Calculated properties

compound & space group & method & density of electronic states g(E) within roughly 0.4 eV on either side of the Fermi level [states/eV per atom] \\
\hline
Ir1 Mo2 Nb1 & Ama2, #40 & BLYP & 1.060 \\